First-principles data

YSc2Al [P4/mmm, tetragonal] / DFT (r2SCAN) / DOS at EF 0.75 per eV per atom
Cs2TlAlH6 [Fm-3m] / r2SCAN shifted to the HSE06 gap / α at 589 nm (direct transitions only) 0.00 per μm / ideal solar cell efficiency for a 0.5 μm thick absorber with direct absorption only 5.8 %
Sc4CBi2 [I4/mmm] / DFT (r2SCAN) / volume-specific absorption cross-section σ_abs/V of a small sphere in H₂O (400–700 nm) 11 μm²/μm³ / volume-specific absorption cross-section σ_abs/V of a small sphere in H₂O (700–1350 nm) 9.6 μm²/μm³
La2Mg4CoPd [Amm2, orthorhombic] / DFT (r2SCAN) / average Bader volume of La 27.4 Å3 / average Bader volume of Mg 13.1 Å3 / average Bader volume of Co 40.0 Å3 / average Bader volume of Pd 41.3 Å3
K4ZnPu3O12 [Im-3m, cubic] / DFT (r2SCAN) / ΔEf -2.42 eV/atom
CuGa4Al [I4/mcm] / DFT (r2SCAN) / ħω_p (intraband, unscreened) 7.02 eV / minimum principal-axis bare plasma energy ħω_p,min 6.20 eV / lowest plasmon frequency 14.60 eV / −ε′/ε″ (633 nm) 0.85 / solar absorptance αs (opaque) 19 % / luminous transmittance of a 10 nm thick film 8 %
FeAlB [Pmma, orthorhombic] / DFT (r2SCAN) / 3d-projected local density of states at the Fermi level per eV per iron atom 0.69 / 3p-projected local density of states at the Fermi level per eV per aluminum atom 0.062 / 2p-projected local density of states at the Fermi level per eV per boron atom 0.15
LiAgH2F8 [P-1, triclinic] / r2SCAN with spin–orbit coupling / SOC-induced valence-band spin splitting 0.00 meV / k-linear spin-splitting coefficient of the valence band 0.00 eV Å / spin-splitting energy ΔE (CB) 0.00 meV / spin-splitting strength α in the conduction band 0.00 eV Å
BiCu6O8Br [Fm-3m, cubic] / hybrid DFT (HSE06) / theoretical direct band gap 1.04 eV
V3MnAl2 [P4mm] / DFT (r2SCAN) / free-carrier plasma frequency 2.48 eV / root-mean-square Fermi velocity 3.04 ×10⁵ m/s / ρ0λ product 25.3 ×10⁻¹⁶ Ω m² / ħω_p,min 0.44 eV / ħω_p (max) 3.02 eV / product of bulk resistivity and mean free path (ρ0λ) along the optimal axis 17.1 ×10⁻¹⁶ Ω m²
Nb2Ni3Se8 [Pbam, orthorhombic] / DFT (r2SCAN) / hole effective mass along the a axis 1.3 m_e / hole mass parallel to the c-axis 1.5 m_e / hole mass along the b-axis 2.5 m_e
Ca2BiZnO5 [Cmc21] / DFT (r2SCAN) / Bi 6s PDOS per atom integrated over occupied states 1.5 / normalized first moment of the occupied Bi 6s projected density of states about the VBM -9.11 eV / Bi 6p PDOS per atom integrated over occupied states 1.3 / normalized first moment of the occupied Bi 6p projected density of states about the VBM -4.68 eV / Zn 3d PDOS per atom integrated over occupied states 9.9 / normalized first moment of the occupied Zn 3d projected density of states about the VBM -5.12 eV
Ba2TmSbO6 [Fm-3m] / hybrid DFT (HSE06) (remark: 4f levels left out) / theoretical direct band gap 5.53 eV / theoretical band gap with SOC 5.52 eV / theoretical minimum vertical band gap in the presence of SOC 5.52 eV
Y3ScSn2C [Immm] / DFT (r2SCAN) / V/N 24.6 Å3/atom
BaRhSb [P21/c, monoclinic] / hybrid DFT (HSE06) / theoretical band gap with SOC 0.00 eV
Y4BiSe3 [Cmmm] / r2SCAN+rVV10 / occupied Se 4p band centre relative to EF -5.19 eV
BaLaPt2Sb2 [P-3m1] / r2SCAN+rVV10 / unsigned quadrupole coupling constant (QCC) of La 11.4 MHz / highest zero-field quadrupole resonance frequency of the La nuclei 2.44 MHz / electric field gradient Vzz at Sb -19.4 ×10²¹ V/m² / Sb quadrupolar asymmetry parameter ηQ 0.00 / unsigned quadrupole coupling constant (QCC) of Sb 254 MHz / highest zero-field quadrupole resonance frequency of the Sb nuclei 76.3 MHz
Mg4Ag3Au2 [C2/m, monoclinic] / DFT (r2SCAN) / hyperbolic window width 0.00 eV / average imaginary part of the interband relative permittivity (800–2500 nm) 30
La6PtAs2Se3 [C2/m, monoclinic] / r2SCAN+rVV10 / free-carrier plasma frequency 2.07 eV / root-mean-square Fermi velocity 2.96 ×10⁵ m/s / ρ0λ product 38.4 ×10⁻¹⁶ Ω m² / ħω_p,min 1.41 eV / ħω_p (max) 2.36 eV / product of bulk resistivity and mean free path (ρ0λ) along the optimal axis 29.9 ×10⁻¹⁶ Ω m²
V6RhSn [Pm-3, cubic] / DFT (r2SCAN) (remark: metallic, and in good metals electrons carry most of the heat) / Pugh's ratio B/G 1.88 / longitudinal speed of sound 6.02 km/s / transverse speed of sound 3.36 km/s / mean acoustic wave velocity 3.74 km/s / Debye temperature TD 459 K / minimum lattice thermal conductivity κ_min 1.2 W m⁻¹ K⁻¹
Y2NiAuGa4 [Amm2, orthorhombic] / DFT (r2SCAN) / reflectance at 450 nm 52 % / reflectance at 550 nm 53 % / reflectance at 633 nm 54 % / reflectance at 650 nm 55 %
beta-Y5Mg24 / DFT (r2SCAN) / 4d-projected local density of states at the Fermi level per eV per yttrium atom 1.73
Ba3FeSn2O9 [P-3m1, trigonal], 119Sn Mössbauer spectrum / DFT (r2SCAN) / Sn Mössbauer isomer shift with respect to CaSnO3 or SnO2 0.14 mm/s / tin quadrupole splitting Δ 0.09 mm/s / electric field gradient Vzz at Sn -1.04 ×10²¹ V/m² / Sn quadrupolar asymmetry parameter ηQ 0.00
VNi3Ga2 [P4/mmm, tetragonal] / DFT (r2SCAN) / average vanadium spin moment with its induced spin polarisation included 2.14 Bohr magnetons